Computed values

* GaAlP2 [R3m]: LDA B_0 82 GPa
* monoclinic PbSi5N8 [Pm]: GFN1-xTB (tight binding) B_0 145 GPa
* cubic NiHgF3 [Pm-3m]: PBEsol (remark: doubtful) B_0 91 GPa
* rock salt AlN: rev-vdW-DF2 B_0 248 GPa; vs measured: bulk modulus = 221 GPa (rock-salt, high-pressure phase, zero-pressure value, energy-dispersive XRD)
* orthorhombic InGaPAs [I212121]: r2SCAN B_0 71 GPa
* TiGe [F-43m], on the lattice of PbGe: SevenNet-l3i5 (machine-learned potential) B_0 29 GPa
* monoclinic FeCoPt2B4 [Pm]: SevenNet-l3i5 (machine-learned potential) (remark: doubtful: it relaxed to a cell whose proportions differ from the given one's by over 8%) B_0 257 GPa
* B2 IrAl: PBE B_0 230 GPa
* NiCuAl [P3m1]: EAM (force field) (remark: doubtful: it relaxed to a cell whose proportions differ from the given one's by over 8%) B_0 67 GPa
* tetragonal Cd2HgSeTe2 [I-4m2]: PBEsol+D3 B_0 51 GPa
* cubic RbF [Pm-3m]: r2SCAN B_0 38 GPa; vs measured: RbF (rocksalt, Fm-3m): bulk modulus = 27 GPa (adiabatic)
* hexagonal SrHfCu10 [P6/mmm]: LDA B_0 148 GPa
* fluoroperovskite TlCaF3: LDA B_0 69 GPa
* RuCo3 [Cmmm]: MACE-MPA-0 (machine-learned potential) B_0 212 GPa
* V3Mn3Pb2 [Pm]: MACE-MPA-0 (machine-learned potential) B_0 82 GPa
* rhombohedral Ag3Cu3Al2 [R-3m]: MACE-MPA-0 (machine-learned potential) B_0 109 GPa